Calculated properties

Pt4Pd3Sb (I4/mmm), (100) surface, 6.0 Å film
functional: DFT-PBEsol
D(E) averaged from about 0.2 eV below to about 0.2 eV above E_F: 1.104 states/eV per atom

hexagonal Zr-Au-Al compound ZrAu₂Al(101̄0) surface (#194), 11.5 Å thick layer
functional: DFT-PBEsol
D(E) averaged from about 0.2 eV below to about 0.2 eV above E_F: 0.559 states/eV per atom